DFT results

alpha-cristobalite SiO2 (101) surface carrying 4.9 × 10¹⁴ single silanols/cm², band of the symmetric C-H stretch of CH3 bonded to Si (3 modes per cell) at the reacting site before the step O-SiMe3* + SiH2(NEt2)2 → O-SiH2(NEt2)* + SiMe3(NEt2) (earlier: SiMe3(NMe2) binds at O-H and loses NMe2 as HNMe2), simulation cell of 1.6 nm²; rev-vdW-DF2 (remark: such values missed their lab check in r2SCAN+rVV10); harmonic vibrational frequency (intensity-weighted average) 2931 cm^-1